Calculated properties

Co3Al2B2 [Cmmm, #65] by r2SCAN meta-GGA => bulk modulus K 205 GPa
BaSnRuO5 [Pmma, #51] by r2SCAN meta-GGA => density ρ 6.97 g/cm³, decomposition energy ΔE_d (compound minus competing phases) 130 meV/atom, cohesive energy per atom 5.08 eV/atom